DFT results

Within DFT (LDA), an orthorhombic IrAsTe(100) slab in Pmn2₁, no. 31 (9.8 Å thin film) is found to have a work function of 5.16 eV.
Within DFT-HSE06, a tetragonal PdSr₂(101) slab in I4/mcm, no. 140 (12.7 Å thin film) is found to have a work function of 2.58 eV.
Within DFT-PBEsol, a tetragonal SnLaMg(100) slab in P4/nmm, no. 129 (9.2 Å thin film) is found to have a work function of 3.44 eV.
Within optB86b-vdW, a (10-10) surface slab of Sn₂Ga₃RhY₃ (~12 Å thick, indexed on the ordered crystal's axes, outermost Sn replaced by Ge) is found to have a work function of 3.34 eV.